PET-MAD-S 1.6 (machine-learned potential) predicts that a neutral S-site vacancy in SnGeSSe (space group R3m, no. 160) (28-atom simulation cell, with respect to the elemental phases) (remark: doubtful: it relaxed to a cell whose proportions differ from the given one's by over 8%) has a defect formation energy of 2.34 eV.